{"compound": "gaseous Hf(OMe)4(OH2)", "system": "name: aquatetramethoxohafnium", "method": "G0W0@ωB97X-D3(BJ)//ωB97X-D3(BJ)", "remark": "not checked against measurements", "binding energy of occupied level 1 (counted from the highest, with levels of like energy grouped) [eV]": 9.9, "binding energy of occupied level 2 (counted from the highest, with levels of like energy grouped) [eV]": 10.4, "binding energy of occupied level 3 (counted from the highest, with levels of like energy grouped) [eV]": 10.8, "binding energy of occupied level 4 (counted from the highest, with levels of like energy grouped) [eV]": 13.3, "binding energy of occupied level 5 (counted from the highest, with levels of like energy grouped) [eV]": 14.7, "binding energy of occupied level 6 (counted from the highest, with levels of like energy grouped) [eV]": 15.0}
{"compound": "wurtzite Al0.67Sc0.33N(0001) film sandwiched between Ti-terminated TiN(111) electrodes under short-circuit conditions", "system": "8 cation planes thick, ordered alloy with zigzag chains of the rarer cation, rock-salt TiN strained to fit the film, single domain, with 1/3 O added for each outermost cation at its top interface, polarized away from the top interface", "method": "RPBE on r²SCAN+rVV10 geometries", "remark": "not checked against measurements; the electrode is strained by up to 5.6%; an interface reacted; includes any change in the interface's reconstruction", "energy change from the stoichiometric interface (relative to O2 at 0 K, uncorrected) [eV per O added]": -3.25}
{"compound": "aqueous cleavage of the Si-O bond of Si(C(CH3)3)(OH)2-OSiH3 (a cluster model of a low-k film or a silane's monolayer) by water (helped by H3PO4)", "system": "3 further explicit waters, etchant at 1 mol/L, associative path", "method": "ωB97M-V/SMD//B3LYP-D4", "remark": "this method missed its lab check", "gas-phase electronic part of the Gibbs energy barrier at 25 °C [kJ/mol]": 78.0, "continuum solvation part of the Gibbs energy barrier at 25 °C [kJ/mol]": -41.8, "zero-point part of the Gibbs energy barrier at 25 °C [kJ/mol]": 17.8, "thermal enthalpy part of the Gibbs energy barrier at 25 °C [kJ/mol]": -2.6, "entropic (-TΔS) part of the Gibbs energy barrier at 25 °C [kJ/mol]": 63.5}
{"compound": "cubic Mo3Si (trimolybdenum silicide)", "space_group": "Pm-3n, no. 223", "system": "Ge at the Mo position", "method": "RPBE on r²SCAN geometries", "remark": "not checked against measurements", "solution energy (against bulk Ge and bulk Mo) [eV]": 1.97}
{"compound": "bare In0.5Ga0.5As(110)", "system": "etch step *Ga + *AsH2 + HCl(g) → *Ga-Cl + AsH3(g) (HCl turning AsH2 into AsH3, with its Cl going to Ga; once the site has reacted with 2 HCl), 1.46 nm² cell", "method": "RPBE//r²SCAN+rVV10", "remark": "not checked against measurements; a better way to the gas may need less; includes a rearrangement after desorption; the alloy is an ordered stand-in", "desorption energy of the gaseous product [eV]": -1.13}
{"compound": "amorphous In-Ga-Zn oxide (In:Ga:Zn = 1:2:1)", "system": "O atom (bonded to 3 Ga; 2.45 Å from the defect) at an O vacancy (charge +2; the missing O was bonded to 1 In and 3 Ga; nearest metals In at 2.0 Å, Ga at 2.3 Å, Ga at 2.3 Å, Ga at 2.6 Å and Ga at 3.4 Å)", "method": "LAK on r²SCAN geometries", "remark": "such values missed their lab check; a learned potential made the glass; includes a lasting rearrangement of the glass", "quadrupole coupling C_Q of ¹⁷O [MHz]": 5.44}
{"compound": "clean Ta(110) surface", "system": "surface Ta atom (bonded to 10 Ta, and to C of the adsorbate; level with the adsorbate-free surface's top heavy atom) beside the adsorbed product of the step GaMe3 → GaMe2* + Me*, coverage 0.81 per nm²", "method": "PBEsol ΔSCF on r²SCAN+rVV10 geometries", "remark": "its lab check passed, but had no case like this; the product may have lower forms", "core-level Ta 4f7/2 binding energy (from the Fermi level, calibrated to one measured line) [eV]": 22.03, "core-level Ta 4f7/2 binding-energy shift (relative to the substrate's own line) [eV]": 0.46}
{"compound": "rhombohedral lanthanum aluminium oxide", "space_group": "R-3c, no. 167", "system": "Li at the La position", "method": "HSE06 hybrid DFT", "distance from the Li atom to its nearest neighbour, O (charge 0) [Å]": 2.10, "displacement of the Li atom from the lattice site (charge 0) [Å]": 0.55, "distance from the Li atom to its nearest neighbour, O (charge -2) [Å]": 2.14, "displacement of the Li atom from the lattice site (charge -2) [Å]": 0.59}
{"compound": "zinc-blende gallium monoarsenide", "space_group": "F-43m, no. 216", "system": "Te at the As position neighboring antisite As on the Ga sublattice, charge 0, spin 1/2, about C3v symmetry, nucleus: As with 3 As at 2.51 Å, part of the defect and with the most spin", "method": "DD-PBE0 on HSE06 geometries", "quadrupole coupling eQVzz/h of ⁷⁵As [MHz]": -199, "net spin on the atom (in its Voronoi cell) [electrons]": 0.319}
{"compound": "Zn2SnO4 (P4122) with Mo replacing 6.25% of the Zn atoms, i.e. 1.5×10²¹ Mo atoms per cm³", "system": "periodic array of neutral dopants, site beside 6 O, at the undoped r2SCAN lattice, no spin-orbit coupling", "method": "r2SCAN meta-GGA", "remark": "not checked against measurements", "Fermi level above the conduction band edge (undoped host with as many electrons in rigid bands) [eV]": 1.380, "density of states at the Fermi level (undoped host with as many electrons in rigid bands) [per eV per cm³]": 2.2e+21}
{"compound": "MoF5/CH3OH thermal ALD process for Mo on Mo(110)", "system": "doses: 10 Pa for 2 s then 100 Pa for 10 s, with 5 s purges", "method": "a mean-field microkinetic model on r²SCAN+rVV10//rev-vdW-DF2 (worse than guessing on published processes)", "remark": "this model missed its lab check; saturation is unsure, as dense layers rebuild the surface; no growth of Mo, with solid C favoured; that may be false, as this functional puts deposition too far uphill; a gap in growth may be false, as a full layer can jam in the model", "net Mo growth per cycle (400 °C) [atoms/nm²]": 0.012}
{"compound": "gas-phase reaction Sn(CH3)4 + CH3CH2OH → Sn(CH3CH2O)(CH3)3 + CH4", "method": "PBE0-D3(BJ)//ωB97X-D3(BJ)", "reaction enthalpy at 298 K [kJ/mol]": -50.6}